Within r2SCAN with HSE06 band edges + a polaron self-interaction correction, K_i in zirconium oxide [Pca21] (best-case growth conditions for incorporation, μ_K = -0.1 eV with the elemental standard state as zero) (remark: a lower state may be missing; not checked against measurements) is found to have a defect formation energy at the valence band maximum (q = 0) of 6.80 eV.
Within r2SCAN with HSE06 band edges, Ta_i in zinc-blende GeSi [F-43m] (best-case growth conditions for incorporation, μ_Ta = -1.38 eV with the elemental standard state as zero) (remark: a lower state may be missing; the defect may not keep this charge in a larger cell; an unsure finite-size correction; not checked against measurements) is found to have a defect formation energy at the valence band maximum (q = +3) of 4.92 eV.
Within r2SCAN with HSE06 band edges, Ru_Ti in rutile titania (under the most favourable growth conditions for the dopant, Δμ_Ru = 0 eV and Δμ_Ti = -6.37 eV relative to the elemental phases) (remark: not checked against measurements) is found to have a defect formation energy at the valence band maximum (q = -2) of 4.97 eV and a midgap formation energy of 0.29 eV.
Within r2SCAN with HSE06 band edges, Co_Zn in B4 zinc(II) oxide (under the most favourable growth conditions for the dopant, Δμ_Co = 0 eV and Δμ_Zn = -0.85 eV relative to the elemental phases) (remark: a lower state may be missing; an unsure finite-size correction; not checked against measurements) is found to have a defect formation energy at the valence band maximum (q = +3) of -0.28 eV.
Within r2SCAN with HSE06 band edges, Si_O in hafnium zirconate [P-1] (ordered alloy, 2i site coordinated by 1 Hf, 2 Zr and 1 O (mean distance 2.20 Å), growth conditions minimizing the formation energy, μ_Si = -0.02 eV and μ_O = -4.64 eV referenced to the elemental phases) (remark: not checked against measurements) is found to have a defect formation energy at the valence band maximum (q = +3) of -5.80 eV, a defect formation energy at the valence band maximum (q = +2) of -3.07 eV, a defect formation energy at the valence band maximum (q = +1) of 1.18 eV, a defect formation energy at the valence band maximum (q = 0) of 5.30 eV, a defect formation energy at the valence band maximum (q = -1) of 10.01 eV and a defect formation energy at the valence band maximum (q = -2) of 14.42 eV.
Within r2SCAN with HSE06 band edges + a polaron self-interaction correction, Na on Al's site in zinc-blende AlAs [F-43m] (in the growth that favours it most, with chemical potentials relative to the elements of -0.92 eV for Na and -1.14 eV for Al) (remark: not checked against measurements) is found to have a defect formation energy at the valence band maximum (q = -1) of 3.30 eV and a midgap formation energy of 2.26 eV.
Ag_i in CuAu-ordered GaAlAs2 [P-4m2] (ordered alloy, under the most favorable growth conditions for the defect, Δμ_Ag = 0 eV relative to the elemental phase) was studied in r2SCAN with HSE06 band edges (remark: a lower state may be missing; not checked against measurements), where its defect formation energy at the valence band maximum (q = +1) equals 1.16 eV and its midgap formation energy equals 2.08 eV.
N_O in LiNbO3-type lithium metatantalate (Δμ_i = 0 for all elements, relative to the elemental phases) was studied in HSE (remark: an unsure finite-size correction; not checked against measurements), where its defect formation energy at the valence band maximum (q = +5) equals -5.44 eV.
Within r2SCAN+rVV10 with HSE06 band edges, P_N in hexagonal boron nitride (under the most favourable growth conditions for the dopant, Δμ_P = 0 eV and Δμ_N = -1.82 eV relative to the elemental phases) (remark: not converged with the cell's size; not checked against measurements) is found to have a defect formation energy at the valence band maximum (q = 0) of 3.64 eV, a defect formation energy at the valence band maximum (q = -1) of 8.52 eV, a defect formation energy at the valence band maximum (q = -2) of 14.02 eV and a midgap formation energy of 3.64 eV.
Y_Mg in rutile magnesium difluoride [P42/mnm] (under the most favourable growth conditions for the dopant, Δμ_Y = -0.69 eV and Δμ_Mg = 0 eV relative to the elemental phases) was studied in r2SCAN with HSE06 band edges (remark: not checked against measurements), where its defect formation energy at the valence band maximum (q = +1) equals -5.88 eV and its midgap formation energy equals -1.15 eV.
Within r2SCAN with HSE06 band edges, In on Be's site in wurtzite BeO [P63mc] (in the growth that favours it most, with chemical potentials relative to the elements of -0.02 eV for In and -2.88 eV for Be) (remark: not converged with the cell's size; an unsure finite-size correction; not checked against measurements) is found to have a defect formation energy at the valence band maximum (q = -3) of 31.07 eV and a defect formation energy at the valence band maximum (q = -4) of 41.26 eV.
Hf_Ge in germanium-I (under the most favourable growth conditions for the dopant, Δμ_Hf = -1.44 eV and Δμ_Ge = 0 eV relative to the elemental phases) was studied in r2SCAN with HSE06 band edges (remark: an unsure finite-size correction; not checked against measurements), where its defect formation energy at the valence band maximum (q = +2) equals 4.05 eV, its defect formation energy at the valence band maximum (q = 0) equals 3.45 eV, its defect formation energy at the valence band maximum (q = -1) equals 4.20 eV and its midgap formation energy equals 3.45 eV.
Interstitial Li in 2H-WSe2 [P63/mmc] (in the growth that favours it most, with chemical potentials relative to the elements of -1.67 eV for Li) was studied in r2SCAN+rVV10 with HSE06 band edges (remark: a lower state may be missing; not checked against measurements), where its defect formation energy at the valence band maximum (q = +1) equals 0.30 eV and its midgap formation energy equals 1.05 eV.
Co_Al in ScAl7N8 [Cm] (chemically ordered alloy, host site 2a with 4-fold N coordination, d_avg = 1.91 Å, in the growth limit that most favors the defect, μ_Co = 0 eV and μ_Al = -2.23 eV vs. the elements) was studied in r2SCAN with HSE06 band edges (remark: the host itself is unstable; the chemical potentials are unsure; the defect may not keep this charge in a larger cell; an unsure finite-size correction; not checked against measurements), where its defect formation energy at the valence band maximum (q = +4) equals 1.30 eV and its defect formation energy at the valence band maximum (q = +3) equals 0.56 eV.
Within r2SCAN with HSE06 band edges + a polaron self-interaction correction, P_O in B-niobia [C2/c] (4e site, 2 × Nb at avg. 1.93 Å, most favorable growth limit for this defect, Δμ(P) = -1 eV, Δμ(O) = -3.19 eV vs. the elements) (remark: not checked against measurements) is found to have a defect formation energy at the valence band maximum (q = +4) of -9.12 eV.
N_i in rock-salt magnesia (best-case growth conditions for incorporation, μ_N = -1.03 eV with the elemental standard state as zero) was studied in r2SCAN with HSE06 band edges (remark: a lower state may be missing; not checked against measurements), where its defect formation energy at the valence band maximum (q = +1) equals 5.00 eV, its defect formation energy at the valence band maximum (q = 0) equals 7.48 eV, its defect formation energy at the valence band maximum (q = -1) equals 11.42 eV, its defect formation energy at the valence band maximum (q = -2) equals 18.38 eV and its midgap formation energy equals 7.48 eV.
Within r2SCAN with HSE06 band edges, Mo_i in hafnium orthosilicate [I41/amd] (best-case growth conditions for incorporation, μ_Mo = 0 eV with the elemental standard state as zero) (remark: a lower state may be missing; not checked against measurements) is found to have a defect formation energy at the valence band maximum (q = -4) of 31.53 eV and a midgap formation energy of 5.99 eV.
Fe_i in B-tantalum(V) oxide (best-case growth conditions for incorporation, μ_Fe = 0 eV with the elemental standard state as zero) was studied in r2SCAN with HSE06 band edges (remark: a lower state may be missing; not checked against measurements), where its defect formation energy at the valence band maximum (q = +4) equals -9.55 eV, its defect formation energy at the valence band maximum (q = +3) equals -8.53 eV, its defect formation energy at the valence band maximum (q = +2) equals -5.88 eV, its defect formation energy at the valence band maximum (q = +1) equals -2.15 eV, its defect formation energy at the valence band maximum (q = 0) equals 1.97 eV and its midgap formation energy equals -1.42 eV.
Ru on Y's site in cubic Y2O3 [Ia-3] (on the 8a site with 6 O neighbours at a mean 2.28 Å, in the growth that favours it most, with chemical potentials relative to the elements of 0 eV for Ru and -6.8 eV for Y) was studied in r2SCAN with HSE06 band edges (remark: the defect may not keep this charge in a larger cell; an unsure finite-size correction; not checked against measurements), where its defect formation energy at the valence band maximum (q = +5) equals -3.52 eV and its defect formation energy at the valence band maximum (q = -5) equals 27.21 eV.
O_i in zinc-blende gallium(III) arsenide (best-case growth conditions for incorporation, μ_O = -2.88 eV with the elemental standard state as zero) was studied in r2SCAN with HSE06 band edges (remark: a lower state may be missing; not checked against measurements), where its defect formation energy at the valence band maximum (q = 0) equals 2.09 eV, its defect formation energy at the valence band maximum (q = -2) equals 4.35 eV and its midgap formation energy equals 2.09 eV.
Within r2SCAN with HSE06 band edges, Al_Si in zirconium orthosilicate [I41/amd] (under the most favourable growth conditions for the dopant, Δμ_Al = -6.62 eV and Δμ_Si = -7.11 eV relative to the elemental phases) (remark: not checked against measurements) is found to have a defect formation energy at the valence band maximum (q = +1) of 3.05 eV, a defect formation energy at the valence band maximum (q = -1) of 3.37 eV and a midgap formation energy of 0.15 eV.
Within r2SCAN with HSE06 band edges, interstitial Si in rutile GeO2 [P42/mnm] (in the growth that favours it most, with chemical potentials relative to the elements of -3.61 eV for Si) (remark: a lower state may be missing; not checked against measurements) is found to have a defect formation energy at the valence band maximum (q = +2) of 0.35 eV.
C_i in tungstenite (tungsten disulphide) [P63/mmc] (best-case growth conditions for incorporation, μ_C = 0 eV with the elemental standard state as zero) was studied in r2SCAN+rVV10 with HSE06 band edges (remark: a lower state may be missing; the defect may not keep this charge in a larger cell; not checked against measurements), where its defect formation energy at the valence band maximum (q = +1) equals 4.11 eV.
Within r2SCAN with HSE06 band edges, interstitial Fe in zinc-blende AlP [F-43m] (in the growth that favours it most, with chemical potentials relative to the elements of -0.06 eV for Fe) (remark: a lower state may be missing; not checked against measurements) is found to have a defect formation energy at the valence band maximum (q = +2) of 0.07 eV, a defect formation energy at the valence band maximum (q = +1) of 0.69 eV, a defect formation energy at the valence band maximum (q = 0) of 2.38 eV, a defect formation energy at the valence band maximum (q = -1) of 4.99 eV and a midgap formation energy of 1.83 eV.
Within r2SCAN with HSE06 band edges, F_Se in zinc-blende ZnSe [F-43m] (under the most favourable growth conditions for the dopant, Δμ_F = -3.9 eV and Δμ_Se = -1.7 eV relative to the elemental phases) (remark: not checked against measurements) is found to have a defect formation energy at the valence band maximum (q = +1) of -0.12 eV, a defect formation energy at the valence band maximum (q = -1) of 3.83 eV and a midgap formation energy of 1.09 eV.
Sb_Ba in tetragonal barium titanium oxide [P4mm] (under the most favourable growth conditions for the dopant, Δμ_Sb = 0 eV and Δμ_Ba = -4.52 eV relative to the elemental phases) was studied in r2SCAN with HSE06 band edges (remark: the perfect host is probably unstable at 0 K; not checked against measurements), where its defect formation energy at the valence band maximum (q = +3) equals -3.58 eV, its defect formation energy at the valence band maximum (q = +1) equals -2.24 eV and its midgap formation energy equals -0.58 eV.
Co_i in zinc-blende gallium(III) phosphide (best-case growth conditions for incorporation, μ_Co = -0.28 eV with the elemental standard state as zero) was studied in r2SCAN with HSE06 band edges (remark: a lower state may be missing; the defect may not keep this charge in a larger cell; not checked against measurements), where its defect formation energy at the valence band maximum (q = +2) equals 1.61 eV.
Be_In in InAl7N8 [Cm] (ordered alloy, Be and In chemical potentials of -1.89 and 0 eV, respectively, referenced to the pure elements) was studied in r2SCAN with HSE06 band edges + a polaron self-interaction correction (remark: not checked against measurements), where its defect formation energy at the valence band maximum (q = 0) equals 1.27 eV.
Within r2SCAN with HSE06 band edges, H on O's site in PbZrO3 [Pbam] (on the 4g site with 2 Zr + 1 Pb neighbours at a mean 2.21 Å, in the growth that favours it most, with chemical potentials relative to the elements of -0.71 eV for H and -2.49 eV for O) (remark: not checked against measurements) is found to have a defect formation energy at the valence band maximum (q = +1) of -0.05 eV, a defect formation energy at the valence band maximum (q = -1) of 6.61 eV and a midgap formation energy of 1.88 eV.
Within r2SCAN+rVV10 with HSE06 band edges, Cu_Mo in 3R-molybdenum(IV) sulfide (under the most favourable growth conditions for the dopant, Δμ_Cu = -0.49 eV and Δμ_Mo = -2.82 eV relative to the elemental phases) (remark: an unsure finite-size correction; not checked against measurements) is found to have a defect formation energy at the valence band maximum (q = -3) of 6.83 eV and a defect formation energy at the valence band maximum (q = -4) of 8.63 eV.
Interstitial Al in Ta3N5 [Cmcm] (with chemical potentials relative to the elements of -2.24 eV for Al) was studied in r2SCAN with HSE06 band edges (remark: a lower state may be missing; not checked against measurements), where its defect formation energy at the valence band maximum (q = +3) equals -2.95 eV and its midgap formation energy equals 0.46 eV.
Within r2SCAN with HSE06 band edges, Ru_Hf in hafnium dioxide [Pca21] (under the most favourable growth conditions for the dopant, Δμ_Ru = 0 eV and Δμ_Hf = -7.76 eV relative to the elemental phases) (remark: not checked against measurements) is found to have a defect formation energy at the valence band maximum (q = -3) of 13.09 eV, a defect formation energy at the valence band maximum (q = -4) of 17.58 eV and a midgap formation energy of 1.35 eV.